Computed values

ThPa3Sb5 in P6_3/mcm
functional: r2SCAN+rVV10
max. atomic moment: 1.17 μB
saturation magnetic polarisation J_s: 0.22 T
Fermi-level spin polarization magnitude: 90 %
energy by which FM order is favored over the best competing order: 23 meV per magnetic atom

Co2As2O5 in C2
functional: r2SCAN+U
max. atomic moment: 2.48 μB
saturation magnetic polarisation J_s: 0.00 T
energy by which FM order is favored over the best competing order: -32 meV per magnetic atom